First-principles data

Formula	Symmetry	System	Theory	Remark	Result
trigonal Pt2Al3 intermetallic	P-3m1	substitutional indium impurity at the platinum site, 3.57% In-doped	vdW-DF2	-	DOS within ~0.4 eV of EF 0.168 states/eV per atom
hexagonal Y2Cu2Te (yttrium copper telluride)	P-6m2	substitutional manganese impurity at the copper site (site 2 of 2), 5.56% Mn-doped	DFT-PBEsol	-	DOS within ~0.4 eV of EF 0.669 states/eV per atom; spin polarization ratio near the Fermi energy -8.42 %; maximum local spin moment 2.551 Bohr magnetons
trigonal titanium disilicide	P3212	substitutional zirconium impurity at the titanium site, 1 out of 9	DFT-HSE06	-	DOS within ~0.4 eV of EF 0.317 states/eV per atom
BaRu2AsP	I4mm	-	vdW-DF3-opt1	-	DOS within ~0.4 eV of EF 0.384 states/eV per atom
tetragonal ScRh2CoB (scandium rhodium cobalt boride)	P4/mmm	-	DFT-PBEsol	-	DOS within ~0.4 eV of EF 0.551 states/eV per atom; spin polarization ratio near the Fermi energy -40.97 %; maximum local spin moment 0.797 Bohr magnetons
trigonal MgScSe2 (magnesium scandium selenide)	P-3m1	substitutional chlorine impurity at the selenium site (next to 3 Mg and 3 Sc), 1 out of 18	rMS-RPBEl	-	DOS within ~0.4 eV of EF 0.385 states/eV per atom
orthorhombic RuCo5Al6 intermetallic	Cmmm	substitutional nickel impurity at the cobalt site (site 3 of 3), 20% Ni-doped	DFT-PBEsol	-	DOS within ~0.4 eV of EF 0.425 states/eV per atom
tetragonal ScTi4Rh5 intermetallic	P4/mmm	neutral antisite titanium on the rhodium sublattice (site 2 of 3), 40-atom host supercell	DFT-r2SCAN	-	DOS within ~0.4 eV of EF 0.914 states/eV per atom
tetragonal Rh4NiZnIn2 intermetallic	P4/mmm	neutral rhodium-site vacancy, 32-atom host supercell	DFT-r2SCAN	-	DOS within ~0.4 eV of EF 0.499 states/eV per atom; spin polarization ratio near the Fermi energy -35.02 %; cell spin magnetic moment 7.34 Bohr magnetons; maximum local spin moment 1.133 Bohr magnetons
trigonal TaNb6MoC4 (tantalum niobium molybdenum carbide)	P3m1	neutral carbon-site vacancy (site 2 of 4), 48-atom host supercell	r2SCAN+SOC	-	DOS within ~0.4 eV of EF 0.463 states/eV per atom
cubic EuPt4In intermetallic	F-43m	substitutional strontium impurity at the europium site, 1 out of 4	DFT-r2SCAN	-	DOS within ~0.4 eV of EF 1.139 states/eV per atom; spin polarization ratio near the Fermi energy 68.31 %; cell spin magnetic moment 19.95 Bohr magnetons; maximum local spin moment 6.371 Bohr magnetons
Heusler TaCo2Al	-	substitutional molybdenum impurity at the tantalum site, 1 out of 8	DFT-PBEsol	-	DOS within ~0.4 eV of EF 0.587 states/eV per atom; spin polarization ratio near the Fermi energy -9.39 %; cell spin magnetic moment 16.37 Bohr magnetons; maximum local spin moment 1.058 Bohr magnetons
MnAl11Au	Cm	-	DFT-r2SCAN	-	DOS within ~0.4 eV of EF 0.410 states/eV per atom
tetragonal CrPd14Ag intermetallic	P4/mmm	substitutional nickel impurity at the palladium site (site 1 of 5), 1 out of 28	DFT-HSE06	-	DOS within ~0.4 eV of EF 0.584 states/eV per atom; spin polarization ratio near the Fermi energy 51.39 %; maximum local spin moment 3.635 Bohr magnetons
tetragonal CaRh2Ge2 (calcium rhodium germanide)	P4/nmm	neutral rhodium-site vacancy (4-fold site), 30-atom host supercell	HISS	-	DOS within ~0.4 eV of EF 0.326 states/eV per atom
La2Zn4Ga3Sn	C222	Sr substituting for La, 1 in 6	SOGGA	-	DOS within ~0.4 eV of EF 0.301 states/eV per atom
monoclinic Ga4N3As	Cm	substitutional lead impurity at the gallium site (next to 3 N), 1 out of 16	DFT-r2SCAN	-	DOS within ~0.4 eV of EF 0.085 states/eV per atom
MnCo2Si	P4/mmm	neutral Mn vacancy, 32-atom cell	DFT-r2SCAN	-	DOS within ~0.4 eV of EF 0.499 states/eV per atom; cell spin magnetic moment 33.28 Bohr magnetons; maximum local spin moment 3.129 Bohr magnetons
trigonal SnPt3Se8 (tin platinum selenide)	P-3m1	neutral platinum-site vacancy (site 2 of 2), 36-atom host supercell	optB88-vdW	-	DOS within ~0.4 eV of EF 0.336 states/eV per atom
trigonal Sr3Mg2Au4Ga2 intermetallic	P-3m1	-	DFT-PBEsol	-	DOS within ~0.4 eV of EF 0.521 states/eV per atom
Y2InN	R-3m	P substituting for N, 1 in 7	optB86b-vdW	-	DOS within ~0.4 eV of EF 0.552 states/eV per atom
trigonal Ru3Rh2Co7 intermetallic	P3m1	substitutional silver impurity at the ruthenium site (site 1 of 3), 11.1% Ag-doped	DFT-r2SCAN	-	DOS within ~0.4 eV of EF 0.915 states/eV per atom; spin polarization ratio near the Fermi energy -34.65 %; cell spin magnetic moment 43.49 Bohr magnetons; maximum local spin moment 2.029 Bohr magnetons
tetragonal LaCoC (lanthanum cobalt carbide)	P42/mmc	substitutional strontium impurity at the lanthanum site, 1 out of 8	DFT-HSE06	doubtful: the k-mesh, or the interpolation on it, may be too coarse	DOS within ~0.4 eV of EF 0.403 states/eV per atom
tetragonal IrCo3Ag3Cu intermetallic	P-4m2	neutral antisite iridium on the copper sublattice, 32-atom host supercell	DFT-PBEsol	-	DOS within ~0.4 eV of EF 1.046 states/eV per atom; spin polarization ratio near the Fermi energy -59.01 %; cell spin magnetic moment 25.37 Bohr magnetons; maximum local spin moment 1.874 Bohr magnetons
anti-rutile dititanium nitride	-	substitutional niobium impurity at the titanium site, 1 out of 16	DFT-r2SCAN	-	DOS within ~0.4 eV of EF 0.463 states/eV per atom
trigonal Ta10Ge7 (tantalum germanide)	P-31m	substitutional tin impurity at the germanium site (6-fold site), 1 out of 14	HISS	-	DOS within ~0.4 eV of EF 0.367 states/eV per atom
trigonal Zr5Si3 (zirconium silicide)	P-31m	substitutional antimony impurity at the silicon site, 1 out of 18	MS-B86bl	-	DOS within ~0.4 eV of EF 0.512 states/eV per atom
monoclinic Y2Rh3Sn5 intermetallic	P21	substitutional cadmium impurity at the tin site (site 5 of 5), 1 out of 20	MGGAC	-	DOS within ~0.4 eV of EF 0.434 states/eV per atom
hexagonal Ni6CuGe (nickel copper germanide)	P-6m2	substitutional iron impurity at the nickel site (site 1 of 2), 1 out of 18	DFT-r2SCAN	-	DOS within ~0.4 eV of EF 0.870 states/eV per atom; spin polarization ratio near the Fermi energy -49.44 %; cell spin magnetic moment 9.496 Bohr magnetons; maximum local spin moment 3.042 Bohr magnetons
orthorhombic Rh3CuAl4 intermetallic	Pmmm	substitutional nickel impurity at the copper site, 1 out of 4	HISS	-	DOS within ~0.4 eV of EF 0.282 states/eV per atom
cubic ZrRhNiIn intermetallic	F-43m	-	DFT-HSE06	-	DOS within ~0.4 eV of EF 0.597 states/eV per atom
Au3Cu	Pm-3m	Bi substituting for Au, 1 in 24	HSEsol	doubtful	DOS within ~0.4 eV of EF 0.256 states/eV per atom